Simulation summary

formula  symmetry  system  method  result
GaAlBN$_{3}$  Cc  -  HSE06 hybrid DFT  cell parameter a 8.831 Å; b lattice parameter 5.112 Å; lattice constant c 5.564 Å
Zn2SiO4  I-42d  C substituting for O, 1 in 16  r2SCAN meta-GGA  cell parameter a 7.038 Å; lattice constant c 6.495 Å; avg. dopant–NN distance 1.856 Å; relative variation of the volume per atom 1.505 %